First-principles data

Compound & Symmetry & Method & T_vis of a 10 nm metal film from DMFT [%] & PM-phase bandgap Eg in the DMFT calculation of optical spectra [eV] & DMFT optical conductivity integrated up to 0.5 eV, normalized to the band-structure value [%] & α(5000 nm) from DMFT [per μm] & R(5000 nm) from DMFT [%] & DMFT solar absorptance of a flat surface [%] \\
\hline
Fe₇Al & Im-3m & r2SCAN+DMFT at 600 K with a fixed double counting & 19 & 0.0 & 61 & 32.5 & 86 & 33.2 \\
MnRhAl₂ & P4/mmm & r2SCAN+DMFT at 600 K with a fixed double counting & 27 & 0.0 & 57 & 24.8 & 82 & 45.1 \\